{"formula": "In-Ga-Bi compound In6GaBi", "sg": "P4/mmm, #123", "case": "cadmium dopant on an indium site (next to 4 Ga and 8 In), on 1 of 24 sublattice sites", "xc": "LDA", "remark": "doubtful: it includes the strain energy of another functional's geometry", "substitution energy [eV]": 0.00}
{"formula": "niobium rhodium arsenide NbRhAs2", "sg": "Pnma, #62", "case": "gold dopant on a rhodium site, on 1 of 8 sublattice sites", "xc": "r²SCAN-L", "remark": "doubtful: it includes the strain energy of another functional's geometry", "substitution energy [eV]": 1.27}